Relaxed structures from a DFT study of P on O's site in free-standing monolayer BiOCl

They can include metastable forms and reference structures, such as a clean host or a free molecule. Learned potentials proposed many of the starting structures, and made any amorphous part.

A slab (Bi50Cl50O49P, charge -2, net moment 1 μB), relaxed in HSE06:
150
Lattice="19.2772 0 0 0 19.2772 0 0 0 21" pbc="T T F"
Cl 15.254 4.026 7.666
Cl 4.022 19.106 7.667
Cl 11.548 0.004 7.787
Cl 7.729 3.85 7.787
Cl 11.543 3.86 7.8
Cl 19.129 3.911 7.757
Cl 3.924 3.983 7.8
Cl 7.732 7.741 7.795
Cl 11.555 7.737 7.795
Cl 0.01 7.773 7.836
Cl 3.867 7.751 7.832
Cl 15.382 7.79 7.814
Cl 3.834 11.552 7.824
Cl 7.717 11.559 7.8
Cl 11.561 11.574 7.8
Cl 15.443 11.581 7.824
Cl 3.895 15.342 7.814
Cl 7.723 15.396 7.795
Cl 11.546 15.392 7.795
Cl 15.41 15.381 7.833
Cl 19.266 15.36 7.836
Cl 15.353 19.149 7.8
Cl 0.146 19.22 7.76
Cl 7.734 19.272 7.8
Cl 0 11.566 7.852
Bi 2.09 1.709 9.016
Bi 17.188 2.147 9.016
Bi 9.639 1.928 9.211
Bi 13.456 1.897 9.219
Bi 5.822 1.959 9.22
Bi 5.797 5.818 9.224
Bi 9.646 5.797 9.232
Bi 13.484 5.818 9.215
Bi 17.339 5.841 9.246
Bi 9.641 9.651 9.235
Bi 13.485 9.655 9.249
Bi 5.793 13.478 9.249
Bi 9.637 13.482 9.235
Bi 1.939 17.292 9.247
Bi 5.794 17.315 9.216
Bi 9.632 17.336 9.232
Bi 13.48 17.315 9.225
Bi 1.947 5.806 9.318
Bi 1.934 9.636 9.269
Bi 5.797 9.645 9.251
Bi 17.336 9.66 9.265
Bi 1.941 13.473 9.266
Bi 13.48 13.487 9.251
Bi 17.343 13.497 9.269
Bi 17.331 17.327 9.318
O 17.115 3.932 10.318
O 2.161 19.201 10.319
O 9.638 0.002 10.472
P 0 1.93 10.499
O 7.709 1.925 10.467
O 11.568 1.93 10.467
O 15.4 1.877 10.468
O 3.877 1.979 10.468
O 5.828 3.875 10.456
O 9.639 3.853 10.472
O 13.502 3.862 10.451
O 3.939 5.848 10.498
O 7.737 5.801 10.495
O 11.556 5.791 10.491
O 19.226 5.805 10.531
O 15.358 5.867 10.5
O 1.934 7.703 10.549
O 5.829 7.749 10.502
O 9.649 7.723 10.482
O 13.456 7.757 10.497
O 17.331 7.755 10.543
O 0.002 9.637 10.532
O 3.863 9.648 10.509
O 7.732 9.653 10.497
O 11.552 9.659 10.503
O 15.404 9.665 10.504
O 1.926 11.566 10.527
O 5.795 11.556 10.518
O 9.639 11.566 10.5
O 13.482 11.577 10.517
O 17.352 11.567 10.527
O 3.873 13.468 10.504
O 7.725 13.474 10.503
O 11.546 13.48 10.497
O 15.414 13.484 10.509
O 19.275 13.495 10.532
O 1.947 15.377 10.543
O 5.821 15.376 10.497
O 9.629 15.41 10.482
O 13.448 15.384 10.502
O 17.343 15.429 10.549
O 0.051 17.327 10.531
O 3.919 17.266 10.501
O 7.721 17.342 10.491
O 11.54 17.332 10.496
O 15.339 17.285 10.499
O 5.776 19.271 10.451
O 13.45 19.258 10.456
O 2.004 4.091 10.681
O 17.274 19.044 10.679
Bi 7.732 3.869 11.734
Bi 11.57 3.862 11.73
Bi 15.4 3.875 11.681
Bi 11.56 7.725 11.748
Bi 7.717 15.408 11.748
Bi 3.878 19.26 11.681
Bi 7.708 19.271 11.73
Bi 11.546 19.264 11.734
Bi 3.914 3.867 11.753
Bi 3.89 7.722 11.784
Bi 7.727 7.72 11.751
Bi 15.387 7.725 11.775
Bi 19.247 7.749 11.78
Bi 0 11.567 11.789
Bi 3.869 11.56 11.767
Bi 7.723 11.564 11.764
Bi 11.554 11.568 11.764
Bi 15.408 11.573 11.767
Bi 0.031 15.384 11.78
Bi 3.89 15.408 11.775
Bi 11.55 15.412 11.751
Bi 15.387 15.411 11.784
Bi 15.365 19.267 11.753
Bi 0.221 4.019 11.984
Bi 19.059 19.116 11.982
Cl 9.639 1.927 13.147
Cl 17.293 1.779 13.241
Cl 5.845 1.917 13.164
Cl 13.432 1.938 13.163
Cl 1.985 2.072 13.24
Cl 5.863 5.822 13.186
Cl 9.653 5.762 13.175
Cl 13.453 5.795 13.167
Cl 17.22 5.851 13.199
Cl 9.646 9.644 13.199
Cl 1.933 9.661 13.2
Cl 5.81 9.65 13.205
Cl 13.464 9.659 13.205
Cl 17.354 9.656 13.213
Cl 1.923 13.475 13.213
Cl 5.813 13.473 13.205
Cl 9.632 13.488 13.2
Cl 13.468 13.482 13.205
Cl 17.344 13.471 13.2
Cl 2.055 17.28 13.198
Cl 5.823 17.338 13.167
Cl 13.415 17.31 13.185
Cl 9.625 17.371 13.175
Cl 2.099 5.95 13.334
Cl 17.18 17.183 13.332

A slab (Bi50Cl50O49P, charge -2, net moment 1 μB), relaxed in HSE06:
150
Lattice="19.2772 0 0 0 19.2772 0 0 0 21" pbc="T T F"
Cl 15.187 19.178 7.571
Cl 11.554 3.84 7.739
Cl 3.989 4.013 7.693
Cl 7.726 7.73 7.733
Cl 11.548 7.723 7.729
Cl 11.541 11.547 7.72
Cl 15.437 11.531 7.741
Cl 7.716 11.577 7.73
Cl 0.015 15.288 7.704
Cl 15.333 15.315 7.721
Cl 11.528 15.409 7.726
Cl 7.702 0.023 7.774
Cl 11.522 0.003 7.758
Cl 0.122 3.848 7.803
Cl 7.729 3.837 7.757
Cl 15.356 3.969 7.767
Cl 15.413 7.737 7.776
Cl 3.88 7.792 7.752
Cl 19.271 7.763 7.787
Cl 0.001 11.555 7.79
Cl 3.829 11.586 7.76
Cl 3.887 15.4 7.81
Cl 7.714 15.415 7.752
Cl 3.91 19.208 7.838
Cl 19.162 19.21 7.752
Bi 17.228 1.707 9.022
Bi 2.042 2.15 9.112
Bi 13.48 17.31 9.146
Bi 17.347 17.252 9.143
Bi 5.8 1.917 9.232
Bi 9.638 1.924 9.172
Bi 13.484 1.952 9.168
Bi 1.971 5.85 9.24
Bi 5.79 5.801 9.189
Bi 9.636 5.789 9.18
Bi 13.494 5.803 9.176
Bi 9.635 9.645 9.162
Bi 13.474 9.631 9.182
Bi 17.34 9.626 9.203
Bi 1.941 9.669 9.198
Bi 5.799 9.656 9.185
Bi 1.934 13.52 9.209
Bi 5.79 13.504 9.196
Bi 9.627 13.482 9.169
Bi 13.467 13.467 9.167
Bi 17.319 13.455 9.183
Bi 5.764 17.334 9.221
Bi 9.631 17.348 9.186
Bi 17.352 5.794 9.288
Bi 1.868 17.355 9.343
O 17.013 19.155 10.15
O 19.188 17.135 10.341
O 9.64 0 10.438
O 7.72 1.922 10.446
O 11.575 1.919 10.422
O 15.42 1.988 10.434
O 5.821 3.868 10.421
O 9.646 3.851 10.424
O 13.46 3.872 10.416
O 2.116 3.961 10.395
O 7.734 5.799 10.447
O 11.544 5.795 10.44
O 3.918 5.917 10.44
O 9.635 7.719 10.416
O 13.448 7.745 10.44
O 5.84 7.769 10.443
O 11.539 9.643 10.424
O 15.41 9.646 10.435
O 3.876 9.673 10.43
O 7.733 9.661 10.434
O 13.46 11.54 10.441
O 9.634 11.563 10.422
O 15.372 13.433 10.412
O 7.734 13.484 10.44
O 11.534 13.466 10.432
O 9.639 15.417 10.423
O 13.427 15.358 10.408
O 15.332 17.229 10.446
O 11.558 17.345 10.428
O 13.519 19.266 10.398
O 5.805 0.001 10.482
O 3.852 1.892 10.529
O 0.053 5.831 10.501
O 15.346 5.843 10.456
O 17.34 7.709 10.498
O 1.942 7.775 10.495
O 19.268 9.643 10.469
O 1.92 11.571 10.462
O 5.805 11.574 10.453
O 17.346 11.566 10.452
O 3.87 13.472 10.453
O 19.271 13.51 10.452
O 17.269 15.333 10.476
O 1.967 15.421 10.521
O 5.831 15.381 10.46
O 3.959 17.308 10.539
O 7.727 17.345 10.467
P 19.262 1.855 10.643
O 17.299 4.094 10.659
O 1.962 18.981 10.792
Bi 15.42 19.212 11.605
Bi 7.708 3.869 11.69
Bi 11.559 3.86 11.684
Bi 15.391 3.857 11.719
Bi 3.902 7.741 11.718
Bi 7.725 7.73 11.695
Bi 11.55 7.714 11.69
Bi 15.389 7.718 11.732
Bi 0.03 7.774 11.734
Bi 3.866 11.579 11.704
Bi 7.721 11.567 11.7
Bi 11.545 11.558 11.693
Bi 15.395 11.556 11.692
Bi 19.275 11.582 11.721
Bi 7.722 15.413 11.702
Bi 11.555 15.403 11.677
Bi 15.367 15.386 11.714
Bi 19.198 15.405 11.697
Bi 7.741 19.272 11.718
Bi 11.581 19.271 11.683
Bi 3.849 3.857 11.766
Bi 3.87 15.403 11.767
Bi 3.906 19.24 11.774
Bi 19.115 4.045 11.969
Bi 0.289 19.224 12.301
Cl 9.669 1.916 13.111
Cl 13.436 1.908 13.107
Cl 5.897 1.98 13.146
Cl 9.65 5.78 13.127
Cl 13.417 5.83 13.132
Cl 5.864 5.853 13.134
Cl 9.64 9.649 13.139
Cl 13.459 9.647 13.14
Cl 5.833 9.673 13.149
Cl 17.338 9.674 13.133
Cl 1.946 13.424 13.138
Cl 13.432 13.442 13.138
Cl 17.316 13.433 13.141
Cl 9.646 13.484 13.137
Cl 13.436 17.32 13.106
Cl 9.665 17.367 13.127
Cl 2.091 5.94 13.165
Cl 1.909 9.682 13.152
Cl 5.825 13.46 13.155
Cl 17.127 17.156 13.189
Cl 5.881 17.31 13.181
Cl 17.291 2.088 13.27
Cl 17.158 5.981 13.295
Cl 2.273 2.34 13.429
Cl 2.128 17.062 13.372

A slab (Bi50Cl50O49P, charge +2, net moment 1 μB), relaxed in rev-vdW-DF2:
150
Lattice="19.3842 0 0 0 19.3842 0 0 0 21" pbc="T T F"
Cl 3.904 0.114 7.532
Cl 15.526 3.83 7.492
Cl 0.02 0.014 7.626
Cl 7.758 0.005 7.615
Cl 15.523 0.082 7.581
Cl 3.829 3.837 7.607
Cl 19.342 3.838 7.629
Cl 7.751 3.891 7.608
Cl 11.618 3.883 7.603
Cl 3.834 7.714 7.639
Cl 7.739 7.749 7.62
Cl 15.529 7.731 7.623
Cl 19.373 7.709 7.631
Cl 11.645 7.75 7.617
Cl 3.869 11.624 7.627
Cl 7.762 11.619 7.619
Cl 11.654 11.641 7.623
Cl 15.505 11.639 7.619
Cl 19.373 11.637 7.624
Cl 3.906 15.476 7.629
Cl 7.76 15.498 7.621
Cl 11.672 15.538 7.631
Cl 19.283 15.515 7.562
Cl 15.547 15.569 7.631
Cl 11.631 19.38 7.615
Bi 17.183 2.078 8.726
Bi 2.114 1.856 8.9
Bi 5.871 1.944 8.974
Bi 9.665 1.945 8.989
Bi 13.455 1.941 8.973
Bi 1.91 5.775 9.012
Bi 5.821 5.827 8.993
Bi 9.675 5.827 8.989
Bi 13.528 5.854 8.995
Bi 17.471 5.857 8.995
Bi 1.933 9.682 8.998
Bi 5.807 9.688 8.993
Bi 9.693 9.692 8.994
Bi 13.574 9.703 8.992
Bi 17.448 9.702 9.001
Bi 5.827 13.547 8.97
Bi 17.45 13.544 8.978
Bi 1.96 13.569 8.996
Bi 9.695 13.564 8.99
Bi 13.571 13.56 8.986
Bi 5.82 17.41 8.993
Bi 9.694 17.441 8.985
Bi 17.552 17.356 8.97
Bi 1.898 17.487 9.044
Bi 13.587 17.453 9.002
O 2.115 0.014 10.201
O 15.465 1.946 10.185
O 17.474 3.787 10.233
O -0.001 17.354 10.223
O 5.817 -0.001 10.253
O 13.538 0.021 10.288
O 7.758 1.944 10.285
O 11.597 1.941 10.282
O 3.923 1.972 10.252
O 1.843 3.763 10.302
O 5.828 3.896 10.281
O 9.684 3.891 10.272
O 13.545 3.882 10.258
O 3.84 5.77 10.277
O 7.749 5.832 10.274
O 11.625 5.828 10.274
O 15.517 5.786 10.26
O 19.362 5.797 10.315
O 1.918 7.732 10.28
O 5.79 7.739 10.282
O 13.576 7.745 10.277
O 9.693 7.762 10.285
O 17.45 7.751 10.28
O -0.001 9.696 10.289
O 3.86 9.679 10.283
O 7.749 9.683 10.272
O 11.641 9.69 10.28
O 15.511 9.689 10.283
O 1.937 11.639 10.274
O 5.814 11.616 10.277
O 9.708 11.629 10.276
O 13.573 11.634 10.271
O 17.444 11.634 10.281
O 3.89 13.56 10.277
O 7.767 13.556 10.272
O 11.652 13.587 10.278
O 15.501 13.576 10.286
O 19.382 13.59 10.267
O 1.966 15.501 10.309
O 5.829 15.48 10.276
O 9.703 15.506 10.279
O 13.608 15.546 10.276
O 17.424 15.505 10.265
O 3.908 17.41 10.309
O 7.747 17.431 10.273
O 11.637 17.45 10.272
O 15.587 17.554 10.295
O 9.677 19.377 10.272
O 17.668 0.33 10.389
P 19.125 0.804 10.924
Bi 3.907 3.883 11.542
Bi 15.463 3.9 11.513
Bi 0.026 15.534 11.515
Bi 15.501 15.488 11.537
Bi 3.902 19.361 11.518
Bi 15.392 0.033 11.568
Bi 7.749 3.886 11.576
Bi 11.6 3.897 11.562
Bi 19.359 3.912 11.591
Bi 0.002 7.783 11.583
Bi 3.862 7.754 11.56
Bi 7.749 7.759 11.564
Bi 11.618 7.771 11.57
Bi 15.504 7.765 11.562
Bi 3.876 11.62 11.57
Bi 7.752 11.627 11.555
Bi 11.636 11.631 11.56
Bi 15.513 11.636 11.575
Bi 0.008 11.657 11.565
Bi 3.922 15.464 11.552
Bi 7.764 15.495 11.566
Bi 11.621 15.508 11.552
Bi 7.737 19.37 11.563
Bi 11.574 19.379 11.572
Cl 9.691 1.939 12.937
Cl 13.575 1.927 12.924
Cl 5.839 1.971 12.93
Cl 1.87 5.754 12.942
Cl 5.785 5.793 12.935
Cl 9.7 5.821 12.94
Cl 13.604 5.773 12.924
Cl 17.446 5.757 12.927
Cl 1.93 9.678 12.94
Cl 5.796 9.672 12.931
Cl 9.706 9.688 12.934
Cl 13.584 9.68 12.934
Cl 17.436 9.681 12.939
Cl 1.944 13.546 12.942
Cl 5.831 13.55 12.937
Cl 9.72 13.579 12.93
Cl 13.599 13.608 12.931
Cl 17.415 13.575 12.93
Cl 5.85 17.433 12.945
Cl 9.702 17.446 12.939
Cl 13.638 17.554 12.944
Cl 1.87 17.541 13.064
Cl 17.456 17.557 13.082
Cl 1.945 1.953 13.172
Cl 17.283 1.977 13.413
Bi 19.312 0.112 13.508

A slab (Bi50Cl50O49P, charge +1), relaxed in r2SCAN+rVV10:
150
Lattice="19.2536 0 0 0 19.2536 0 0 0 21" pbc="T T F"
Cl 15.336 3.892 7.493
Cl 19.127 15.402 7.519
Cl 3.984 0.007 7.559
Cl 7.709 0.005 7.636
Cl 11.544 0 7.611
Cl 15.42 0.111 7.564
Cl 7.668 3.858 7.639
Cl 11.509 3.873 7.604
Cl 7.686 7.699 7.639
Cl 11.549 7.707 7.621
Cl 15.401 7.71 7.636
Cl 3.845 11.528 7.641
Cl 7.739 11.53 7.626
Cl 11.589 11.574 7.625
Cl 15.402 11.572 7.62
Cl 19.25 11.553 7.634
Cl 3.945 15.315 7.611
Cl 7.746 15.366 7.621
Cl 11.611 15.446 7.629
Cl 15.455 15.482 7.624
Cl 0.087 19.24 7.596
Cl 19.234 3.829 7.679
Cl 3.832 3.854 7.701
Cl 3.817 7.671 7.68
Cl 19.241 7.675 7.654
Bi 17.015 2.109 8.705
Bi 17.505 17.237 8.939
Bi 5.725 1.923 9.005
Bi 9.553 1.936 8.995
Bi 13.332 1.961 8.959
Bi 5.739 5.764 9.025
Bi 9.584 5.788 9.008
Bi 13.423 5.835 8.999
Bi 17.354 5.832 9.034
Bi 1.922 9.579 9.029
Bi 5.766 9.597 9.024
Bi 9.628 9.624 9.008
Bi 13.484 9.643 9.004
Bi 17.33 9.633 9.024
Bi 1.97 13.433 9.009
Bi 5.819 13.431 8.986
Bi 17.346 13.449 8.977
Bi 9.648 13.467 8.996
Bi 13.494 13.478 8.988
Bi 1.971 17.288 9.008
Bi 5.801 17.277 8.984
Bi 9.638 17.325 8.989
Bi 13.517 17.355 8.99
Bi 1.908 1.715 9.075
Bi 1.867 5.674 9.092
O 15.334 1.972 10.135
O 2.263 19.092 10.146
O 17.32 3.805 10.243
O 13.431 3.872 10.246
O 0.007 13.498 10.246
O 17.325 15.414 10.221
O 0.05 17.203 10.151
O 11.573 17.345 10.248
O 13.454 0.041 10.261
O 17.669 0.586 10.317
O 3.851 1.934 10.334
O 7.686 1.922 10.283
O 11.508 1.935 10.262
O 5.761 3.858 10.309
O 9.602 3.86 10.268
O 3.813 5.734 10.321
O 7.688 5.783 10.286
O 11.527 5.791 10.271
O 15.381 5.772 10.266
O 19.197 5.792 10.323
O 1.905 7.682 10.315
O 5.759 7.691 10.297
O 9.624 7.71 10.282
O 13.463 7.707 10.268
O 17.306 7.716 10.293
O 3.837 9.617 10.291
O 7.711 9.618 10.275
O 11.564 9.632 10.28
O 15.398 9.646 10.277
O 19.248 9.623 10.299
O 5.795 11.526 10.29
O 1.926 11.555 10.277
O 9.667 11.551 10.27
O 13.486 11.573 10.258
O 17.33 11.564 10.273
O 3.882 13.441 10.264
O 7.753 13.445 10.267
O 11.596 13.513 10.268
O 15.409 13.501 10.269
O 5.835 15.32 10.275
O 1.989 15.365 10.302
O 9.661 15.403 10.266
O 13.543 15.47 10.252
O 3.966 17.198 10.306
O 7.713 17.303 10.271
O 15.513 17.48 10.254
O 5.778 19.227 10.254
O 9.612 19.249 10.26
O 1.788 3.772 10.41
P 19.064 1.174 10.913
Bi 11.502 0.008 11.53
Bi 15.294 0.066 11.503
Bi 11.497 3.879 11.532
Bi 15.328 3.905 11.489
Bi 11.531 7.723 11.546
Bi 7.718 11.538 11.541
Bi 0.012 11.576 11.545
Bi 11.569 11.558 11.538
Bi 15.413 11.571 11.548
Bi 3.938 15.318 11.534
Bi 0.058 15.437 11.468
Bi 7.735 15.38 11.539
Bi 11.562 15.415 11.514
Bi 15.428 15.411 11.482
Bi 3.92 19.162 11.509
Bi 7.696 19.238 11.535
Bi 3.84 3.837 11.566
Bi 7.669 3.844 11.56
Bi -0.002 7.707 11.583
Bi 3.821 7.677 11.583
Bi 7.685 7.693 11.55
Bi 15.389 7.725 11.559
Bi 3.865 11.518 11.556
Bi 19.146 3.832 11.676
Cl 5.821 1.938 12.937
Cl 9.629 1.911 12.917
Cl 13.485 1.907 12.888
Cl 13.48 5.741 12.907
Cl 5.774 5.773 12.939
Cl 9.635 5.777 12.927
Cl 1.918 9.643 12.931
Cl 5.783 9.628 12.931
Cl 9.66 9.636 12.922
Cl 13.48 9.648 12.922
Cl 17.295 9.651 12.924
Cl 1.924 13.447 12.923
Cl 5.827 13.435 12.933
Cl 9.696 13.5 12.912
Cl 17.305 13.513 12.893
Cl 13.535 13.556 12.899
Cl 5.849 17.269 12.946
Cl 9.667 17.334 12.914
Cl 13.605 17.487 12.9
Cl 17.397 17.511 12.929
Cl 17.183 5.828 12.951
Cl 1.955 5.864 12.985
Cl 1.859 17.414 13.014
Cl 1.991 2.009 13.22
Bi 19.223 0.201 13.357
Cl 17.135 1.962 13.507

A slab (Bi50Cl50O49P, charge +1), relaxed in rev-vdW-DF2:
150
Lattice="19.3842 0 0 0 19.3842 0 0 0 21" pbc="T T F"
Cl 15.437 3.917 7.479
Cl 19.269 15.495 7.517
Cl 7.762 0.001 7.624
Cl 15.522 0.108 7.55
Cl 7.718 3.88 7.627
Cl 11.588 3.895 7.592
Cl 7.734 7.747 7.626
Cl 19.372 7.724 7.641
Cl 11.625 7.759 7.608
Cl 15.507 7.761 7.625
Cl 3.869 11.604 7.629
Cl 7.785 11.608 7.614
Cl 15.506 11.65 7.608
Cl 19.382 11.629 7.624
Cl 11.665 11.651 7.612
Cl 3.959 15.425 7.606
Cl 7.795 15.472 7.609
Cl 11.691 15.55 7.617
Cl 15.56 15.582 7.612
Cl 0.077 19.374 7.586
Cl 4.01 19.382 7.558
Cl 11.627 19.381 7.6
Cl 19.357 3.843 7.666
Cl 3.858 3.877 7.687
Cl 3.84 7.718 7.667
Bi 17.133 2.119 8.699
Bi 17.618 17.359 8.94
Bi 5.766 1.935 9.004
Bi 9.62 1.946 8.993
Bi 13.423 1.969 8.956
Bi 5.777 5.8 9.021
Bi 9.647 5.825 9.003
Bi 13.514 5.872 8.994
Bi 17.471 5.867 9.031
Bi 1.933 9.646 9.026
Bi 5.802 9.661 9.02
Bi 9.69 9.688 9.003
Bi 13.573 9.707 8.999
Bi 17.447 9.697 9.02
Bi 1.978 13.528 9.006
Bi 5.855 13.521 8.983
Bi 17.462 13.542 8.973
Bi 9.712 13.557 8.992
Bi 13.585 13.57 8.982
Bi 1.978 17.413 9.018
Bi 5.836 17.395 8.983
Bi 9.7 17.442 8.986
Bi 13.607 17.473 8.987
Bi 1.92 1.738 9.066
Bi 1.879 5.716 9.089
O 15.436 1.98 10.151
O 17.441 15.513 10.236
O 0.039 17.331 10.178
O 2.252 19.233 10.181
O 13.545 0.037 10.274
O 17.793 0.589 10.327
O 3.875 1.946 10.346
O 7.736 1.933 10.295
O 11.585 1.946 10.275
O 17.44 3.824 10.253
O 5.798 3.881 10.321
O 9.665 3.884 10.279
O 13.522 3.898 10.255
O 3.834 5.768 10.331
O 7.738 5.819 10.296
O 11.602 5.83 10.28
O 15.487 5.811 10.273
O 19.328 5.826 10.338
O 1.917 7.729 10.323
O 5.793 7.739 10.308
O 9.686 7.76 10.292
O 13.554 7.759 10.28
O 17.425 7.767 10.306
O 3.861 9.678 10.303
O 7.759 9.681 10.285
O 11.639 9.696 10.288
O 15.501 9.709 10.287
O 19.378 9.687 10.311
O 1.938 11.63 10.289
O 5.831 11.603 10.299
O 9.728 11.627 10.28
O 13.576 11.648 10.269
O 17.447 11.64 10.285
O 3.907 13.531 10.277
O 7.801 13.536 10.277
O 0.006 13.587 10.26
O 11.672 13.602 10.277
O 15.511 13.588 10.28
O 5.871 15.425 10.287
O 1.998 15.471 10.317
O 9.723 15.505 10.276
O 13.634 15.573 10.263
O 3.984 17.319 10.321
O 7.765 17.42 10.284
O 11.651 17.46 10.26
O 15.631 17.6 10.263
O 5.818 19.357 10.268
O 9.677 19.378 10.272
O 1.796 3.784 10.418
P 19.2 1.181 10.928
Bi 15.407 0.069 11.531
Bi 15.432 3.929 11.514
Bi 0.05 15.539 11.497
Bi 11.64 15.518 11.54
Bi 15.53 15.513 11.51
Bi 3.942 19.297 11.537
Bi 11.583 0.005 11.558
Bi 3.865 3.861 11.593
Bi 7.722 3.869 11.587
Bi 11.576 3.903 11.558
Bi 3.846 7.729 11.61
Bi 7.735 7.744 11.575
Bi 11.607 7.773 11.571
Bi 15.492 7.776 11.584
Bi 19.38 7.758 11.609
Bi 3.887 11.595 11.583
Bi 7.768 11.614 11.566
Bi 11.645 11.635 11.562
Bi 15.515 11.647 11.573
Bi 0.01 11.652 11.572
Bi 3.963 15.42 11.563
Bi 7.786 15.483 11.566
Bi 7.748 19.367 11.564
Bi 19.275 3.857 11.708
Cl 13.579 1.921 12.922
Cl 13.568 5.779 12.94
Cl 9.758 13.588 12.946
Cl 13.623 13.645 12.933
Cl 17.419 13.606 12.929
Cl 9.736 17.447 12.949
Cl 13.695 17.599 12.933
Cl 9.697 1.925 12.952
Cl 5.861 1.952 12.973
Cl 5.81 5.81 12.974
Cl 9.699 5.814 12.961
Cl 1.967 5.901 13.019
Cl 17.298 5.864 12.986
Cl 1.932 9.704 12.966
Cl 5.818 9.688 12.965
Cl 9.721 9.699 12.955
Cl 13.57 9.711 12.956
Cl 17.412 9.714 12.96
Cl 1.939 13.535 12.958
Cl 5.865 13.524 12.968
Cl 5.89 17.385 12.981
Cl 17.503 17.615 12.985
Cl 1.879 17.524 13.073
Cl 1.995 2.02 13.261
Bi 19.356 0.183 13.387
Cl 17.245 1.965 13.521

A slab (Bi50Cl50O49P, net moment 1 μB), relaxed in rev-vdW-DF2:
150
Lattice="19.3842 0 0 0 19.3842 0 0 0 21" pbc="T T F"
Cl 15.342 19.158 7.632
Cl 4.01 3.97 7.719
Cl 3.984 19.261 7.722
Cl 19.294 19.338 7.703
Cl 7.778 3.878 7.811
Cl 11.607 3.872 7.803
Cl 15.479 3.988 7.822
Cl 3.901 7.792 7.836
Cl 7.765 7.766 7.819
Cl 11.61 7.779 7.821
Cl 3.876 11.624 7.817
Cl 7.758 11.635 7.812
Cl 11.624 11.63 7.817
Cl 15.519 11.61 7.828
Cl 19.377 11.603 7.833
Cl 0.005 15.44 7.78
Cl 15.478 15.433 7.79
Cl 3.896 15.463 7.788
Cl 7.771 15.484 7.8
Cl 11.622 15.478 7.803
Cl 7.782 19.378 7.793
Cl 11.605 19.378 7.802
Cl 0.001 3.899 7.889
Cl 15.486 7.788 7.857
Cl 19.375 7.789 7.873
Bi 17.187 1.702 8.861
Bi 2.192 1.947 9.038
Bi 17.425 17.358 9.138
Bi 5.898 1.938 9.189
Bi 9.696 1.934 9.202
Bi 13.499 1.968 9.194
Bi 5.826 5.838 9.213
Bi 9.686 5.827 9.226
Bi 13.541 5.863 9.224
Bi 1.952 9.677 9.232
Bi 5.827 9.697 9.223
Bi 9.689 9.706 9.225
Bi 13.553 9.702 9.236
Bi 17.436 9.673 9.246
Bi 1.948 13.539 9.191
Bi 13.556 13.549 9.217
Bi 17.434 13.526 9.197
Bi 5.835 13.553 9.204
Bi 9.696 13.562 9.215
Bi 1.984 17.402 9.153
Bi 5.85 17.421 9.18
Bi 9.7 17.434 9.212
Bi 13.544 17.414 9.183
Bi 1.957 5.812 9.275
Bi 17.425 5.837 9.328
P 19.292 2.209 10.298
O 17.363 19.316 10.319
O 15.508 1.964 10.41
O 2.128 3.887 10.39
O 0.003 17.416 10.416
O 3.907 17.406 10.442
O 15.48 17.399 10.445
O 2.001 19.321 10.41
O 13.569 19.381 10.44
O 3.945 1.894 10.462
O 7.762 1.933 10.488
O 11.627 1.933 10.482
O 5.826 3.876 10.467
O 9.691 3.873 10.494
O 13.53 3.878 10.466
O 7.764 5.82 10.51
O 11.611 5.828 10.519
O 3.927 5.873 10.519
O 15.401 5.884 10.533
O 5.849 7.783 10.509
O 9.686 7.765 10.502
O 13.516 7.798 10.521
O 0.002 9.691 10.528
O 3.896 9.706 10.508
O 7.764 9.712 10.513
O 11.606 9.717 10.517
O 15.495 9.701 10.521
O 1.943 11.627 10.505
O 5.823 11.639 10.505
O 9.688 11.642 10.511
O 13.562 11.632 10.522
O 17.447 11.627 10.513
O 0.005 13.554 10.478
O 3.882 13.563 10.482
O 7.761 13.568 10.496
O 11.624 13.561 10.504
O 15.505 13.557 10.492
O 1.946 15.499 10.461
O 5.831 15.484 10.487
O 9.7 15.496 10.498
O 13.556 15.473 10.496
O 17.444 15.482 10.471
O 7.773 17.423 10.489
O 11.625 17.431 10.495
O 5.852 19.356 10.454
O 9.695 19.378 10.482
O 0.055 5.841 10.592
O 1.958 7.783 10.553
O 17.44 7.757 10.584
O 17.361 4.151 10.738
Bi 3.876 3.876 11.744
Bi 0 15.461 11.732
Bi 3.901 15.485 11.74
Bi 0.084 19.239 11.729
Bi 3.913 19.362 11.723
Bi 15.514 19.379 11.678
Bi 7.748 3.885 11.78
Bi 11.608 3.887 11.782
Bi 15.446 3.898 11.782
Bi 0.029 7.816 11.829
Bi 3.912 7.769 11.809
Bi 7.757 7.765 11.793
Bi 11.608 7.772 11.8
Bi 15.464 7.778 11.832
Bi 0.004 11.637 11.791
Bi 3.886 11.632 11.778
Bi 7.758 11.635 11.791
Bi 11.619 11.636 11.798
Bi 15.503 11.632 11.794
Bi 7.764 15.496 11.776
Bi 11.628 15.495 11.782
Bi 15.488 15.494 11.752
Bi 7.766 19.366 11.771
Bi 11.641 19.37 11.768
Bi 19.199 4.103 12.08
Cl 1.932 1.877 13.094
Cl 5.844 1.893 13.149
Cl 13.541 1.886 13.142
Cl 1.896 17.479 13.149
Cl 13.589 17.454 13.141
Cl 17.48 17.499 13.11
Cl 9.699 1.922 13.156
Cl 17.432 1.975 13.15
Cl 5.862 5.825 13.178
Cl 9.683 5.792 13.185
Cl 13.5 5.837 13.2
Cl 2.064 5.869 13.224
Cl 1.945 9.732 13.208
Cl 5.834 9.721 13.199
Cl 9.682 9.713 13.202
Cl 13.545 9.72 13.211
Cl 17.446 9.743 13.203
Cl 1.926 13.597 13.165
Cl 5.804 13.588 13.179
Cl 9.691 13.584 13.194
Cl 13.579 13.585 13.188
Cl 17.47 13.595 13.171
Cl 5.816 17.435 13.155
Cl 9.701 17.451 13.175
Cl 17.295 5.982 13.368
